Calculated properties

Task: estimate the HSEsol result for LiNbI2Br4 (P1).
Answer: E_form -0.97 eV/atom

Q: What does r2SCAN+U give for the manganese chromium oxide MnCrO4 (P-421m)?
A: The E_form is -1.94 eV/atom.

Task: estimate the r2SCAN+U result for the chromium oxide Cr8O11 (P2).
Answer: E_form -2.20 eV/atom

Task: estimate the r2SCAN+rVV10 result for L12 Pd3Au.
Answer: E_form -0.06 eV/atom

Task: estimate the r2SCAN result for the lanthanum molybdenum carbide LaMoC2 (P63/mmc).
Answer: E_form -0.16 eV/atom

Q: What does r2SCAN+rVV10 give for the cesium potassium copper antimonide CsK4CuSb2 (R-3m)?
A: The E_form is -0.50 eV/atom.

Task: estimate the r2SCAN result for the thorium iridium arsenide Th3IrAs2 (P4/nmm).
Answer: E_form -1.39 eV/atom

Task: estimate the r2SCAN result for LaIr2B2C (I4/mmm).
Answer: E_form -0.64 eV/atom

Task: estimate the PBE result for CaTiN2 (P4/nmm).
Answer: E_form -1.40 eV/atom

Task: estimate the HSE06 result for the cesium gold telluride CsAu3Te2 (R3m).
Answer: E_form -0.46 eV/atom

Task: estimate the PBE result for simple cubic Sb.
Answer: E_form 0.05 eV/atom
Experiment gives Sb (amorphous, IV, explosive) a formation enthalpy of 2.54 kcal/mol (298 K, relative to crystalline Sb III).

Task: estimate the r2SCAN+D4 result for (AsBr3)2(As4O4Se2) (C2).
Answer: E_form -0.64 eV/atom